First-principles data

1. CaPt₂ZnGe (P4/nmm): HSE06 calculated band gap Eg 0.00 eV
2. WVSiGe3 (C2): PBEsol enthalpy of formation -0.14 eV per atom
3. Cs₂NbI₆ (Fm3̄m), +2.4% biaxial strain in the (110) plane: r²SCAN mean atomic volume 45.6 Å³ per atom
4. Lu₃CuSnSe₇ (P6₃): r²SCAN calculated Eg (direct) 1.256 eV
5. Cr2BiTe6 (P-31m): HSEsol calculated band gap Eg 0.00 eV
6. L12 PtCo₃, -2.4% biaxial strain in the (110) plane, other dimensions held: r²SCAN total magnetic moment per atom 1.51 μB/atom
7. TiRh2Al5 (Cm): r²SCAN D(E) averaged from about 0.2 eV below to about 0.2 eV above EF 0.483 states/eV per atom
8. MgZrCoIn (P4₂/mmc): PET-OMat-S (machine-learned potential) energy relative to the ordered F4̄3m structure 113.4 meV atom⁻¹
9. CsRb₂Ag₃As₂ (R3̄m), -1.5% biaxial strain in the (0001) plane: PBEsol hole eff. mass (directional harmonic avg.) 0.482 m0, strain energy 1.807 meV atom⁻¹, mean in-plane stress σ∥ (positive = tensile) -0.619 GPa
10. Ta₅Al (Cmmm), +2.25% uniaxial strain along [010]: SCAN calculated band gap Eg 0.00 eV
11. NaGeBiTe3 (P3m1): HSE06 electron effective mass 0.18 m0
12. PbSi₄C₅ (Cm): PET-OMat-S (machine-learned potential) (remark: without LO-TO splitting) top zone-centre optical mode 886 1/cm